Task: estimate the r2SCAN with HSE06 band edges result for antisite N on the B sublattice in lithium boron nitride (Li3BN2) (space group P21/c, no. 14).
Answer: no. of unpaired e⁻ (charge -4) 0.00